First-principles data

Calculations on ikunolite (Bi₄S₃) with DFT (r2SCAN) yield a bulk elastic modulus of 23 GPa.